| compound | symmetry | system | method | remark | result |
|---|---|---|---|---|---|
| TiIrP (titanium iridium phosphide) | Pnma | neutral antisite phosphorus on the titanium sublattice (PTi), periodic cell with 24 atoms | HSEsol | - | mean density of states in a window of roughly ±0.4 eV centred on EF 0.236 states/eV per atom |
| Ir-Cu-Al compound Ir₃Cu₄Al₃ | P1̄ | - | OFR2 | - | mean density of states in a window of roughly ±0.4 eV centred on EF 0.467 states/eV per atom |
| LaRhP (lanthanum rhodium phosphide) | P6₃/mmc | - | GGA-PBEsol | - | mean density of states in a window of roughly ±0.4 eV centred on EF 0.770 states/eV per atom |
| HfNb2Mo | F-43m | Ta substituting for Hf, 1 in 8 | HSE06 hybrid DFT | - | mean density of states in a window of roughly ±0.4 eV centred on EF 1.128 states/eV per atom |
| Pd₆Sb₂P | P31m | neutral palladium-site vacancy (VPd) (11-fold site), periodic cell with 27 atoms | HSE06 hybrid DFT | - | mean density of states in a window of roughly ±0.4 eV centred on EF 0.398 states/eV per atom |
| Ti2CoAl3 | P63/mmc | Ru substituting for Co, 16.7% Ru | r2SCAN meta-GGA | - | mean density of states in a window of roughly ±0.4 eV centred on EF 0.635 states/eV per atom; DOS spin polarization near EF 5.76 %; total magnetization of the cell 14.7 Bohr magnetons; maximum spin magnetic moment on a single atom 0.779 Bohr magnetons |
| ordered TaW₀.₅Mo₀.₅N₂ | P2/m | neutral molybdenum-site vacancy (VMo), periodic cell with 32 atoms | DFT-LDA | - | mean density of states in a window of roughly ±0.4 eV centred on EF 0.334 states/eV per atom |
| Y-Zr-Rh compound Y₃ZrRh₄ | P4/mmm | - | mBEEF | - | mean density of states in a window of roughly ±0.4 eV centred on EF 0.547 states/eV per atom |
| RuBi2O6 | C2/m | - | HSE06 hybrid DFT | - | mean density of states in a window of roughly ±0.4 eV centred on EF 0.154 states/eV per atom |
| W-Ni compound WNi₄ | C2/m | platinum replacing nickel (PtNi), on 1 of 24 sublattice sites | HISS | - | mean density of states in a window of roughly ±0.4 eV centred on EF 0.457 states/eV per atom |
| Ta-Fe-Pt compound Ta₄FePt | P4/mcc | - | GGA-PBEsol | - | mean density of states in a window of roughly ±0.4 eV centred on EF 0.930 states/eV per atom |
| Ba₂PtAs₂ (barium platinum arsenide) | C2/m | - | HSE06 hybrid DFT | - | mean density of states in a window of roughly ±0.4 eV centred on EF 0.321 states/eV per atom |
| ordered V₂Ge₀.₅Si₀.₅N | P6̄m2 | - | r²SCAN+D3(BJ) | - | mean density of states in a window of roughly ±0.4 eV centred on EF 0.728 states/eV per atom |
| L21 TiCu₂Al | - | germanium replacing aluminum (GeAl), on 1 of 8 sublattice sites | GGA-PBEsol | - | mean density of states in a window of roughly ±0.4 eV centred on EF 0.489 states/eV per atom |
| Sc-Ir-Pt compound Sc₆Ir₅Pt | Cmmm | neutral iridium-site vacancy (VIr) (site 2 of 3), periodic cell with 36 atoms | r2SCAN meta-GGA | doubtful | mean density of states in a window of roughly ±0.4 eV centred on EF 0.368 states/eV per atom |
| AgRh5Se8 | I-4m2 | - | rev-vdW-DF2 | - | mean density of states in a window of roughly ±0.4 eV centred on EF 0.553 states/eV per atom |